Crystal & Space group & Theory & Remark & Result \\
\hline
cubic Bi$_{5}$Si$_{3}$ & #221 & PBEsol & doubtful: the cell and its end members may not have kept one structure & ΔE$_{mix}$ vs. Pm$\bar{3}$m Si and Pm$\bar{3}$m Bi 264.6 meV atom⁻¹ \\
Cd4Zn2Te3S3 & C2 & PET-MAD-S 1.6+D3(BJ) (machine-learned potential) & - & transverse elastic wave velocity in the polycrystal 1.808 km/s; Debye characteristic temperature from elastic data 200.9 K \\
trigonal Mo$_{2}$SSe$_{3}$ & #156 & rev-vdW-DF2 & - & a 3.268 angstrom; c-axis lattice parameter 12.84 angstrom \\
monoclinic In$_{4}$GaAlAs$_{2}$P$_{4}$ & #8 & PBEsol & doubtful: it includes the strain energy of another functional's geometry & formation energy referenced to the Cm phases of In$_{4}$GaAlAs$_{6}$ and In$_{4}$GaAlP$_{6}$ 5.959 meV atom⁻¹ \\